Simulation summary

compound, system, theory, remark, result
"amorphous mixed oxide of indium, gallium and zinc in the atomic proportions 1:1:2", "O atom (bonded to 4 Zn at 1.93 to 2.04 Å), melt-quench model no. 5, without defects", LAK on r2SCAN geometries, such values missed their lab check; a learned potential made the glass, quadrupole coupling C_Q of ¹⁷O 1.54 MHz
"amorphous mixed oxide of indium, gallium and zinc in the atomic proportions 5:1:6", "O atom (bonded to 2 In and 1 Zn; to 2 In and 2 Zn without the defect; 1.45 Å from the defect) at an O vacancy holding two H (charge +2; as one H on metal and a hydroxyl; the missing O was bonded to 1 In and 3 Zn; nearest metals Zn at 1.8 Å, In at 2.0 Å, Zn at 2.4 Å, Zn at 2.4 Å and In at 3.6 Å)", HSE06 on r2SCAN geometries, such values missed their lab check; a learned potential made the glass; includes a lasting rearrangement of the glass, quadrupole coupling C_Q of ¹⁷O 3.00 MHz
non-crystalline In-Ga oxide of metal composition In:Ga = 1:1, "O atom (bonded to 3 Ga; 3.03 Å from the defect) at an O vacancy (charge +2; the missing O was bonded to 1 In and 2 Ga; nearest metals Ga at 1.7 Å, Ga at 1.8 Å, In at 2.1 Å, Ga at 3.0 Å and Ga at 3.2 Å)", r2SCAN, such values missed their lab check; a learned potential made the glass, quadrupole coupling C_Q of ¹⁷O 5.67 MHz; field-gradient asymmetry η 0.34
amorphous InGaZnO4 (cooled at 270 K/ps), "O atom (bonded to 3 Ga; 3.17 Å from the defect) at an O vacancy (charge +2; the missing O was bonded to 2 In and 1 Ga; nearest metals Ga at 1.9 Å, In at 2.4 Å, In at 2.6 Å, Ga at 3.5 Å and Ga at 3.5 Å)", r2SCAN, such values missed their lab check; a learned potential made the glass, quadrupole coupling C_Q of ¹⁷O 6.95 MHz; field-gradient asymmetry η 0.35
"amorphous mixed oxide of indium, gallium and zinc in the atomic proportions 2:1:1", "O atom (bonded to 1 In and 2 Ga at 1.87 to 2.15 Å), melt-quench model no. 7, without defects", r2SCAN with semicore states, such values missed their lab check; a learned potential made the glass, quadrupole coupling C_Q of ¹⁷O 6.14 MHz
"amorphous mixed oxide of indium, gallium and zinc in the atomic proportions 4:2:3", "O atom (bonded to 3 In and 1 Zn; 2.90 Å from the defect) at an O vacancy holding one H (charge +1; as H on metal; the missing O was bonded to 1 In, 1 Ga and 2 Zn; nearest metals Zn at 1.8 Å, Zn at 2.1 Å, In at 2.5 Å, Ga at 2.9 Å and Zn at 3.4 Å)", r2SCAN, such values missed their lab check; a learned potential made the glass, quadrupole coupling C_Q of ¹⁷O 3.16 MHz; field-gradient asymmetry η 0.59
non-crystalline In-Ga oxide of metal composition In:Ga = 2:1, "O atom (bonded to 2 In and 1 Ga at 1.91 to 2.19 Å), melt-quench model no. 1, without defects", r2SCAN with semicore states, such values missed their lab check; a learned potential made the glass, quadrupole coupling C_Q of ¹⁷O 4.54 MHz
amorphous In-Ga-Zn oxide (In:Ga:Zn = 3:1:2), "O atom (bonded to 2 Ga and 1 Zn at 1.82 to 2.00 Å), defect-free, quenched sample 2", LAK on r2SCAN geometries, such values missed their lab check; a learned potential made the glass, quadrupole coupling C_Q of ¹⁷O 5.17 MHz
non-crystalline In-Zn oxide of metal composition In:Zn = 2:1, "O atom (bonded to 4 In; 3.59 Å from the defect) at an O vacancy (charge +2; the missing O was bonded to 3 In; nearest metals In at 2.1 Å, In at 2.6 Å, In at 3.4 Å, In at 3.5 Å and In at 3.5 Å)", r2SCAN, "such values missed their lab check; a learned potential made the glass; the sign means little, as η is near 1", quadrupole coupling C_Q of ¹⁷O 2.29 MHz; field-gradient asymmetry η 0.95
amorphous In-Ga oxide (In:Ga = 1:2), "O atom (bonded to 1 In and 2 Ga; 2.75 Å from the defect) at an O vacancy holding one H (charge +1; as H on metal; the missing O was bonded to 2 In and 1 Ga; nearest metals Ga at 1.9 Å, In at 2.2 Å, In at 2.4 Å, Ga at 3.0 Å and Ga at 3.4 Å)", r2SCAN, such values missed their lab check; a learned potential made the glass, quadrupole coupling C_Q of ¹⁷O 6.33 MHz; field-gradient asymmetry η 0.46
amorphous In-Ga-Zn oxide (In:Ga:Zn = 1:3:6), "O atom (bonded to 4 Zn; 3.85 Å from the defect) at interstitial H (charge +1; as a hydroxyl; nearest metals Ga at 2.3 Å, Zn at 2.5 Å, In at 2.6 Å, In at 2.9 Å and Ga at 2.9 Å)", r2SCAN, such values missed their lab check; a learned potential made the glass, quadrupole coupling C_Q of ¹⁷O -1.49 MHz; field-gradient asymmetry η 0.89
amorphous In-Ga-Zn oxide (In:Ga:Zn = 1:3:2), "O atom (bonded to 1 In, 1 Ga and 1 Zn; 3.94 Å from the defect) at interstitial H (charge -1; as a hydroxyl; nearest metals Zn at 2.2 Å, Ga at 2.5 Å, Ga at 2.7 Å, In at 2.8 Å and Ga at 3.0 Å)", r2SCAN, "such values missed their lab check; a learned potential made the glass; it may ionize in a larger cell; metals trap two of the electrons, and in HSE06 such forms are almost never as stable as charge +1; includes a lasting rearrangement of the glass", quadrupole coupling C_Q of ¹⁷O 3.76 MHz; field-gradient asymmetry η 0.73
"amorphous mixed oxide of indium, gallium and zinc in the atomic proportions 2:1:2", "O atom (neighbours In at 2.07 Å (which has 5 O), Zn at 2.08 Å (4 O), In at 2.17 Å (5 O); 2.79 Å from the defect) at an O vacancy holding one H (charge +1; as H on metal; the missing O was bonded to 3 In and 1 Ga; nearest metals Ga at 1.9 Å, In at 2.2 Å, In at 2.4 Å, In at 2.5 Å and Ga at 3.4 Å)", LAK on r2SCAN geometries, such values missed their lab check; a learned potential made the glass, quadrupole coupling C_Q of ¹⁷O 5.45 MHz; field-gradient asymmetry η 0.33
non-crystalline In-Zn oxide of metal composition In:Zn = 1:3, "O atom (bonded to 1 In and 3 Zn at 1.96 to 2.43 Å), melt-quench model no. 3, without defects", r2SCAN, "such values missed their lab check; a learned potential made the glass; the sign means little, as η is near 1", quadrupole coupling C_Q of ¹⁷O -3.49 MHz; field-gradient asymmetry η 0.94
amorphous In-Zn oxide (In:Zn = 5:1), "O atom (bonded to 3 In and 1 Zn at 2.05 to 2.28 Å), defect-free, quenched sample 2", r2SCAN, such values missed their lab check; a learned potential made the glass, quadrupole coupling C_Q of ¹⁷O 3.16 MHz; field-gradient asymmetry η 0.69
amorphous In-Ga-Zn oxide (In:Ga:Zn = 10:1:1), "O atom (bonded to 4 In; 3.28 Å from the defect) at interstitial H (charge +1; as a hydroxyl; nearest metals In at 2.5 Å, In at 2.7 Å, Ga at 2.7 Å, In at 2.8 Å and In at 2.9 Å)", r2SCAN, "such values missed their lab check; a learned potential made the glass; includes a lasting rearrangement of the glass; the sign means little, as η is near 1", quadrupole coupling C_Q of ¹⁷O -1.66 MHz; field-gradient asymmetry η 1
non-crystalline In-Zn oxide of metal composition In:Zn = 1:5, "O atom (bonded to 4 Zn; 2.98 Å from the defect) at an O vacancy holding one H (charge -1; as H on metal; the missing O was bonded to 4 Zn; nearest metals Zn at 1.8 Å, Zn at 1.9 Å, Zn at 2.1 Å, Zn at 2.7 Å and Zn at 3.1 Å)", r2SCAN, "such values missed their lab check; a learned potential made the glass; it may ionize in a larger cell; metals trap two of the electrons, and in HSE06 such forms are almost never as stable as charge +1", quadrupole coupling C_Q of ¹⁷O -2.11 MHz; field-gradient asymmetry η 0.48
amorphous In-Ga-Zn oxide (In:Ga:Zn = 1:1:4), "O atom (bonded to 1 In and 3 Zn; 3.36 Å from the defect) at an O vacancy (charge 0; the missing O was bonded to 1 In and 3 Zn; nearest metals Zn at 1.5 Å, Zn at 1.7 Å, Zn at 1.8 Å, In at 2.3 Å and Zn at 3.3 Å)", HSE06 on r2SCAN geometries, such values missed their lab check; a learned potential made the glass, quadrupole coupling C_Q of ¹⁷O 2.15 MHz
am-In2O3, "O atom (bonded to 4 In at 2.08 to 2.27 Å), melt-quench model no. 4, without defects", r2SCAN, such values missed their lab check; a learned potential made the glass, quadrupole coupling C_Q of ¹⁷O -2.89 MHz; field-gradient asymmetry η 0.61
"amorphous mixed oxide of indium, gallium and zinc in the atomic proportions 1:4:1", "O atom (bonded to 3 Ga; 3.71 Å from the defect) at interstitial H (charge -1; as a hydroxyl; nearest metals Ga at 2.4 Å, Zn at 2.5 Å, Zn at 2.5 Å, Ga at 2.8 Å and In at 3.0 Å)", r2SCAN, "such values missed their lab check; a learned potential made the glass; it may ionize in a larger cell; metals trap two of the electrons, and in HSE06 such forms are almost never as stable as charge +1", quadrupole coupling C_Q of ¹⁷O 4.83 MHz; field-gradient asymmetry η 0.43
amorphous Ga-Zn oxide (Ga:Zn = 5:1), "O atom (bonded to 3 Ga; to 4 Ga without the defect; 2.40 Å from the defect) at an O vacancy holding two H (charge +2; as one H on metal and a hydroxyl; the missing O was bonded to 2 Ga and 2 Zn; nearest metals Ga at 1.8 Å, Zn at 2.2 Å, Ga at 2.3 Å, Zn at 2.5 Å and Ga at 3.2 Å)", HSE06 on r2SCAN geometries, such values missed their lab check; a learned potential made the glass, quadrupole coupling C_Q of ¹⁷O 5.60 MHz
"amorphous mixed oxide of indium, gallium and zinc in the atomic proportions 5:1:3", "O atom (bonded to 3 In and 1 Ga at 1.88 to 2.41 Å), melt-quench model no. 1, without defects", r2SCAN with semicore states, such values missed their lab check; a learned potential made the glass, quadrupole coupling C_Q of ¹⁷O 3.51 MHz
"amorphous mixed oxide of indium, gallium and zinc in the atomic proportions 2:1:3", "O atom (neighbours Zn at 2.00 Å (which has 4 O), In at 2.13 Å (5 O), Zn at 2.14 Å (4 O), Zn at 2.14 Å (5 O); 2.81 Å from the defect) at an O vacancy holding one H (charge +1; as H on metal; the missing O was bonded to 2 In and 1 Zn; nearest metals Zn at 1.8 Å, In at 2.0 Å, In at 2.3 Å, In at 3.3 Å and Zn at 3.5 Å)", HSE06 on r2SCAN geometries, such values missed their lab check; a learned potential made the glass, quadrupole coupling C_Q of ¹⁷O -1.01 MHz; field-gradient asymmetry η 0.83
amorphous In-Zn oxide (In:Zn = 1:1), "O atom (bonded to 1 In and 3 Zn at 1.95 to 2.16 Å), defect-free, quenched sample 4", LAK on r2SCAN geometries, such values missed their lab check; a learned potential made the glass, quadrupole coupling C_Q of ¹⁷O 2.80 MHz
amorphous In-Ga-Zn oxide (In:Ga:Zn = 1:2:1), "O atom (bonded to 2 Ga and 1 Zn; 3.07 Å from the defect) at interstitial H (charge +1; as a hydroxyl; nearest metals Zn at 2.4 Å, Zn at 2.5 Å, Zn at 2.7 Å, Ga at 3.1 Å and Ga at 3.1 Å)", r2SCAN, such values missed their lab check; a learned potential made the glass, quadrupole coupling C_Q of ¹⁷O 4.19 MHz; field-gradient asymmetry η 0.84
"amorphous mixed oxide of indium, gallium and zinc in the atomic proportions 3:2:1", "O atom (bonded to 1 In and 2 Ga; to 2 In and 2 Ga without the defect; 2.13 Å from the defect) at an O vacancy (charge +2; the missing O was bonded to 2 In and 1 Ga; nearest metals In at 2.2 Å, Ga at 2.3 Å, In at 2.6 Å, In at 3.0 Å and Ga at 3.4 Å)", r2SCAN, such values missed their lab check; a learned potential made the glass, quadrupole coupling C_Q of ¹⁷O 4.83 MHz; field-gradient asymmetry η 0.39
amorphous In-Ga oxide (In:Ga = 1:5), "O atom (bonded to 1 In and 2 Ga; 2.48 Å from the defect) at an O vacancy holding two H (charge 0; as two H on metals; the missing O was bonded to 3 Ga; nearest metals Ga at 2.0 Å, Ga at 2.0 Å, Ga at 2.5 Å, Ga at 3.2 Å and Ga at 3.6 Å)", r2SCAN, such values missed their lab check; a learned potential made the glass, quadrupole coupling C_Q of ¹⁷O 3.99 MHz; field-gradient asymmetry η 0.50